DFT results

With vdW-DF-cx, we obtain for a 2D sheet of Ge2TeSe (remark: doubtful: it includes the strain energy of another functional's geometry) a mixing energy relative to isostructural GeSe and GeTe sheets of 12.53 meV per atom.
With PBE, we obtain for a 2D sheet of Ge4TeSe3 a mixing energy relative to isostructural GeSe and GeTe sheets of 9.362 meV per atom.